Simulation summary

## cadmium indium selenide (CdIn2Se4) (I-42m, no. 121)
r²SCAN results
G-modulus: 16 GPa
tensile modulus: 40 GPa

## Y4AgS2 (I4/mmm)
r²SCAN results
total magnetic moment per atom: 0.00 Bohr magnetons per atom

## C15 ZrZn2
r²SCAN results
total magnetic moment per atom: 0.37 Bohr magnetons per atom
observed: saturation moment per atom = 0.0567 μB (cubic Laves C15, extrapolated to zero temperature and zero field)

## ordered TiGe0.75Si0.25 (P2_1/m, no. 11), (014) facet
GGA-PBEsol results
WF: 4.39 eV

## Li2Mg3Si2 (R3m)
r2SCAN+rVV10, with faces that a learned potential relaxed and DFT didn't results
5 nm particle formation energy from slabs optimized with a machine learning potential rather than DFT: -0.121 eV atom⁻¹

## Pd5InSe2 (I4/mmm, no. 139)
r²SCAN results
formation energy per atom: -0.43 eV atom⁻¹

## Pb3SnTe4 (P4/mmm, no. 123), (001) facet
r2SCAN+rVV10 results
surface energy γ: 0.35 J/m²

## MnPt8 (I4/mmm, no. 139)
r²SCAN results
formation energy per atom: -0.24 eV atom⁻¹

## YMoC2 (Pnma), (101) surface
GGA-PBEsol results
WF: 2.54 eV

## SrAgSb (P6_3/mmc, no. 194), (11-20) facet
r²SCAN results
surface energy γ: 0.70 J/m²

## Ti8Pd30Hg2C (I4/mmm, no. 139), spin polarization neglected
r²SCAN results
formation energy per atom: -0.52 eV atom⁻¹

## ZnMoN2 (P6_3mc, no. 186), (0001) facet
r2SCAN+rVV10 results
surface energy γ: 2.50 J/m²

## La11LuIn20O48 (F222, no. 22)
HSE06 results
calculated minimum direct band gap: 3.64 eV
calculated energy gap including spin-orbit interaction: 3.64 eV
crystallographic density Dx: 6.71 g/cm3
signed distance to the hull of all other phases (positive above): 38 meV/atom

## Ca2AgAl (Cmcm, no. 63)
LDA results
total magnetic moment per atom: 0.00 Bohr magnetons per atom

## Lu3Fe7Co2 (R-3m, no. 166)
r²SCAN results
G-modulus: 69 GPa
tensile modulus: 174 GPa

## BaPdBi (Pnma, no. 62), (101) facet
GGA-PBEsol results
WF: 2.33 eV

## La5Sn4 (Pnma, no. 62)
r²SCAN results
formation energy per atom: -0.93 eV atom⁻¹

## NiTeO3 (Pnma)
r2SCAN+U+rVV10 results
formation energy per atom: -1.19 eV atom⁻¹

## Ca8Mg8GeO4(AsO4)7F8 (C2)
r2SCANh results
calculated bandgap energy: 1.90 eV

## Nd4MgIr (F-43m, no. 216)
r²SCAN results
formation energy per atom: -0.41 eV atom⁻¹

## CdInAsS (R3m, no. 160)
evGW0 from r2SCAN results
evGW0 direct band gap: 1.09 eV

## ordered Sn0.5Ge0.5O2 (P2_1/c, no. 14)
DD-r2SCANH with spin-orbit coupling results
calculated bandgap energy: 4.18 eV

## CaAg8Cd3Si4Te8Se8 (C2, no. 5)
r2SCAN+rVV10 results
total magnetic moment per atom: 0.00 Bohr magnetons per atom

## PrRhCd2 (Cmcm, no. 63)
r²SCAN results
volume per atom: 22.3 A^3/atom

## Bi3SbS6 (R3m, no. 160)
HSE06+D3 results
calculated minimum direct band gap: 0.96 eV
crystallographic density Dx: 6.40 g/cm3
signed distance to the hull of all other phases (positive above): 62 meV/atom

## Hg3Zn2TeS4 (Imm2)
r2SCAN+rVV10 results
volume per atom: 24.2 A^3/atom

## Zr9S2 (I4_1/amd, no. 141), (001) facet
the study of adsorption in HSE06 (starting from r2SCAN's structures) results
remark: on one of two sides that nearly tie
hydrogen adsorption energy calculated with the HSE06 hybrid functional: -1.29 eV

## CdZn4Te4Se (Imm2, no. 44), substitutional Ag impurity at the Zn site (Ag_Zn)
r2SCAN+rVV10, against HSE06's band edges results
EA − EV: 0.09 eV
energy separation between the deepest defect level and the nearest band edge: 0.09 eV

## LaBi3Te6 (P21/m)
r²SCAN results
bulk elastic modulus: 27 GPa

## Ti4N (Pm-3m, no. 221)
r²SCAN results
volume per atom: 14.4 A^3/atom

## Cu3Mo2O9 (Pnma), (101) surface, slab: large
r²SCAN results
H2O adsorption energy (r2SCAN): -0.77 eV
NH3 adsorption energy (r2SCAN): -1.10 eV
r²SCAN relative adsorption energy ΔΔE_ads(H2O − NH3): 0.336 eV

## Ti2GaGe3 (Amm2, no. 38), (001) facet
RPBE results
remark: on the second side of (001), O next to Ti, H to Ge
DFT-RPBE energy of side-by-side H2O dissociation products: 0.29 eV